First-principles data

SnPd6Sb2 (space group P-62m, no. 189) by v2-sregTM (remark: doubtful) -> density of states within about 0.4 eV of the Fermi energy 0.378 states/eV per atom
delafossite CoPdO2, Na_Pd, 1 in 7 by DFT (PBEsol) -> density of states within about 0.4 eV of the Fermi energy 0.554 states/eV per atom